{"formula": "Ca2Rh5B4", "sg": "Fmmm, #69", "case": "(011) surface", "xc": "r²SCAN", "specific surface energy [J m-2]": 1.91}
{"formula": "Mn3Cu", "sg": "Cmcm, #63", "xc": "r²SCAN", "magnetic moment [Bohr magnetons per atom]": 0.91}